First-principles data

monoclinic CaSO3 (space group #14), for T = 300 K by r2SCAN → cutoff frequency for 50% of the phonon heat transport in 100 nm grains 85 cm^-1, cutoff frequency for 90% of the phonon heat transport in 100 nm grains 194 cm^-1
tetragonal Sr5Mn5O13 (space group #83), for T = 600 K by r²SCAN+U → cutoff frequency for 50% of the phonon heat transport in 100 nm grains 73 cm^-1, cutoff frequency for 90% of the phonon heat transport in 100 nm grains 348 cm^-1
rhombohedral Ni2ZrSnO6 (space group #146), for T = 300 K by r²SCAN+U → cutoff frequency for 50% of the phonon heat transport in 100 nm grains 95 cm^-1, cutoff frequency for 90% of the phonon heat transport in 100 nm grains 226 cm^-1
AcHS (space group P63/mmc), at 600 K by r2SCAN → cutoff frequency for 50% of the phonon heat transport in 100 nm grains 77 cm^-1, cutoff frequency for 90% of the phonon heat transport in 100 nm grains 194 cm^-1
monoclinic Ba2VO(PO4)2 (space group #15), for T = 300 K by r²SCAN+U → cutoff frequency for 50% of the phonon heat transport in 100 nm grains 59 cm^-1, cutoff frequency for 90% of the phonon heat transport in 100 nm grains 431 cm^-1
monoclinic CuGeO3 (space group #14), for T = 300 K by r2SCAN → cutoff frequency for 50% of the phonon heat transport in 100 nm grains 100 cm^-1, cutoff frequency for 90% of the phonon heat transport in 100 nm grains 257 cm^-1
monoclinic AsP5 (space group #8), for T = 300 K by r²SCAN+rVV10 → cutoff frequency for 50% of the phonon heat transport in 100 nm grains 96 cm^-1, cutoff frequency for 90% of the phonon heat transport in 100 nm grains 197 cm^-1
orthorhombic CrVO4 (space group #63), for T = 300 K by r²SCAN+U → cutoff frequency for 50% of the phonon heat transport in 100 nm grains 130 cm^-1, cutoff frequency for 90% of the phonon heat transport in 100 nm grains 290 cm^-1
orthorhombic CsGdZnTe3 (space group #63), for T = 300 K by r²SCAN+rVV10 → cutoff frequency for 50% of the phonon heat transport in 100 nm grains 36 cm^-1, cutoff frequency for 90% of the phonon heat transport in 100 nm grains 89 cm^-1
Sr2GdBiO6 (space group P21/c), at 300 K by r2SCAN → cutoff frequency for 50% of the phonon heat transport in 100 nm grains 60 cm^-1, cutoff frequency for 90% of the phonon heat transport in 100 nm grains 178 cm^-1
Eu3(BO3)2 (space group C2/c), at 300 K by r2SCAN → cutoff frequency for 50% of the phonon heat transport in 100 nm grains 51 cm^-1, cutoff frequency for 90% of the phonon heat transport in 100 nm grains 128 cm^-1
tetragonal NbO(PO4) (space group #85), for T = 300 K by r2SCAN → cutoff frequency for 50% of the phonon heat transport in 100 nm grains 120 cm^-1, cutoff frequency for 90% of the phonon heat transport in 100 nm grains 415 cm^-1
CF-type CaAl2O4, for T = 600 K by r2SCAN → cutoff frequency for 50% of the phonon heat transport in 100 nm grains 186 cm^-1, cutoff frequency for 90% of the phonon heat transport in 100 nm grains 389 cm^-1
orthorhombic CsCuO (space group #63), for T = 300 K by r²SCAN+rVV10 → cutoff frequency for 50% of the phonon heat transport in 100 nm grains 48 cm^-1, cutoff frequency for 90% of the phonon heat transport in 100 nm grains 231 cm^-1
orthorhombic CaZr2TeO8 (space group #65), for T = 600 K by r2SCAN → cutoff frequency for 50% of the phonon heat transport in 100 nm grains 95 cm^-1, cutoff frequency for 90% of the phonon heat transport in 100 nm grains 344 cm^-1
YAgO2 (space group P63/mmc), at 600 K by r2SCAN → cutoff frequency for 50% of the phonon heat transport in 100 nm grains 90 cm^-1, cutoff frequency for 90% of the phonon heat transport in 100 nm grains 232 cm^-1
rhombohedral SrCaIn4O8 (space group #160), for T = 300 K by r2SCAN → cutoff frequency for 50% of the phonon heat transport in 100 nm grains 61 cm^-1, cutoff frequency for 90% of the phonon heat transport in 100 nm grains 176 cm^-1
BaMgSn (space group Pnma), at 600 K by r2SCAN → cutoff frequency for 50% of the phonon heat transport in 100 nm grains 46 cm^-1, cutoff frequency for 90% of the phonon heat transport in 100 nm grains 80 cm^-1
orthorhombic Fe4O3F5 (space group #63), for T = 300 K by r²SCAN+U → cutoff frequency for 50% of the phonon heat transport in 100 nm grains 101 cm^-1, cutoff frequency for 90% of the phonon heat transport in 100 nm grains 248 cm^-1
CaPtTeO6 (space group P312), at 600 K by r2SCAN → cutoff frequency for 50% of the phonon heat transport in 100 nm grains 103 cm^-1, cutoff frequency for 90% of the phonon heat transport in 100 nm grains 200 cm^-1
monoclinic NaSr2PuO6 (space group #14), for T = 600 K by r2SCAN → cutoff frequency for 50% of the phonon heat transport in 100 nm grains 51 cm^-1, cutoff frequency for 90% of the phonon heat transport in 100 nm grains 483 cm^-1
tetragonal OsGa3 (space group #136), for T = 600 K by r2SCAN → cutoff frequency for 50% of the phonon heat transport in 100 nm grains 61 cm^-1, cutoff frequency for 90% of the phonon heat transport in 100 nm grains 132 cm^-1
EuPSe3 (space group P21/c), at 300 K by r²SCAN+rVV10 → cutoff frequency for 50% of the phonon heat transport in 100 nm grains 32 cm^-1, cutoff frequency for 90% of the phonon heat transport in 100 nm grains 81 cm^-1
CuGaTeSe (space group R3m), at 300 K by r²SCAN+rVV10 → cutoff frequency for 50% of the phonon heat transport in 100 nm grains 53 cm^-1, cutoff frequency for 90% of the phonon heat transport in 100 nm grains 94 cm^-1
Sr3CaSn4O12 (space group Pm), at 300 K by r2SCAN → cutoff frequency for 50% of the phonon heat transport in 100 nm grains 79 cm^-1, cutoff frequency for 90% of the phonon heat transport in 100 nm grains 363 cm^-1
triclinic ZnInGaTeSe3 (space group #1), for T = 600 K by r²SCAN+rVV10 → cutoff frequency for 50% of the phonon heat transport in 100 nm grains 39 cm^-1, cutoff frequency for 90% of the phonon heat transport in 100 nm grains 71 cm^-1
tetragonal CaF2 (space group #136), for T = 300 K by r2SCAN → cutoff frequency for 50% of the phonon heat transport in 100 nm grains 118 cm^-1, cutoff frequency for 90% of the phonon heat transport in 100 nm grains 261 cm^-1
rhombohedral BaCo2(AsO4)2 (space group #148), for T = 300 K by r²SCAN+U → cutoff frequency for 50% of the phonon heat transport in 100 nm grains 73 cm^-1, cutoff frequency for 90% of the phonon heat transport in 100 nm grains 231 cm^-1
K2NiF4-type SrLaCoO4 (space group #107), for T = 300 K by r²SCAN+U → cutoff frequency for 50% of the phonon heat transport in 100 nm grains 99 cm^-1, cutoff frequency for 90% of the phonon heat transport in 100 nm grains 293 cm^-1
hexagonal Rh2(SeO3)3 (space group #176), for T = 600 K by r2SCAN → cutoff frequency for 50% of the phonon heat transport in 100 nm grains 47 cm^-1, cutoff frequency for 90% of the phonon heat transport in 100 nm grains 141 cm^-1
Mg2MnAsO6 (space group P1), at 300 K by r²SCAN+U → cutoff frequency for 50% of the phonon heat transport in 100 nm grains 125 cm^-1, cutoff frequency for 90% of the phonon heat transport in 100 nm grains 280 cm^-1
cubic Ag3Sn2Ge3P6 (space group #217), for T = 300 K by r2SCAN → cutoff frequency for 50% of the phonon heat transport in 100 nm grains 38 cm^-1, cutoff frequency for 90% of the phonon heat transport in 100 nm grains 310 cm^-1